Calculated properties

We ran PBEsol on a two-dimensional crystal of Zr6S3Se8Cl (pair in the middle configuration) (remark: doubtful) and found that its work function φ is 5.0 eV.
We ran TASK on a (110)-oriented InCrHf2 surface (space group P4/mmm) (t_film = 6.9 Å) (remark: doubtful) and found that its work function φ is 4.1 eV.
When a (10-10)-oriented Zn6HfSc2 surface (space group P6/mmm) (t_film = 19.3 Å) is calculated with r2SCAN, the work function φ is 4.2 eV.
When a (101)-oriented PtRh4Ti5 surface (space group P4/mmm) (t_film = 8.6 Å) is calculated with PBEsol, the work function φ is 4.0 eV.
We ran PBEsol on a (100)-oriented In3Zr2Sc surface (space group Cmmm) (t_film = 6.6 Å) and found that its work function φ is 3.9 eV.
We ran HSE06 on a (010)-oriented Al2Ga4Ca3 surface (space group C2/m) (t_film = 4.4 Å) and found that its work function φ is 2.6 eV.
We ran r2SCAN on a (11-20)-oriented BiSnTi4N2 surface (space group P-6m2) (t_film = 4.8 Å) and found that its work function φ is 3.7 eV.
When a (110)-oriented CuY2Mg2 surface (space group Ibam) (t_film = 11.5 Å) is calculated with PBEsol, the work function φ is 3.4 eV.
When the (110) surface of Hf2Pt2GaBi (space group I-42d) (8.9 Å film) is calculated with WC, the work function φ is 4.1 eV.
We ran r2SCAN on a (001)-oriented In2Sc4O surface (space group I4/mmm) (t_film = 7.5 Å) and found that its work function φ is 3.7 eV.
When a (100)-oriented ZrPS surface (space group P4/nmm) (t_film = 8.9 Å) is calculated with r2SCAN, the work function φ is 4.3 eV.
We ran PBEsol on the (100) surface of CoNi4 (space group C2/m) (7.1 Å film) and found that its work function φ is 4.9 eV.
When a (100)-oriented InPtMg surface (space group I4mm) (t_film = 8.7 Å) is calculated with r²SCAN+SOC, the work function φ is 3.9 eV.
We ran PBEsol on a (100)-oriented W8V surface (space group I4/mmm) (t_film = 14.1 Å) and found that its work function φ is 4.3 eV.
When the (100) surface of V3PtN (space group C2/m) (8.8 Å film) is calculated with HSE03, the work function φ is 4.8 eV.
When neutral vanadium on the Te site in a sheet of VHf2S4Te2 (cell size N_atoms = 27) is calculated with HSE06 (remark: doubtful), the work function φ is 5.3 eV.
When the (111) surface of Ca6Mg2N (space group Fm-3m) (17.7 Å film) is calculated with HSEsol, the work function φ is 3.3 eV.
We ran PBEsol on a (110)-oriented CoTi4Zr surface (space group P4/mmm) (t_film = 8.4 Å) and found that its work function φ is 3.9 eV.
We ran HISS+SOC on a (100)-oriented InLaO surface (space group P4/nmm) (t_film = 8.1 Å) and found that its work function φ is 2.8 eV.
We ran PBEsol on a (001)-oriented MnCu4Te4 surface (space group I-42m) (t_film = 5.9 Å) and found that its work function φ is 4.6 eV.
We ran BLYP on a thin (100)-oriented layer of TaBa2As3 (roughly 13 angstroms thick, using the ordered phase's crystallographic axes, outermost arsenic atoms replaced by bismuth) and found that its work function φ is 2.4 eV.
We ran PBEsol on a (100)-oriented USbTe surface (space group P4/nmm) (t_film = 4.2 Å) and found that its work function φ is 4.4 eV.
When the (100) surface of RuWO5 (space group Pmma) (7.7 Å film) is calculated with mBEEF, the work function φ is 4.8 eV.
We ran HSE06 on a (110)-oriented SnNi2Ti surface (space group Fm-3m) (t_film = 6.4 Å) and found that its work function φ is 4.4 eV.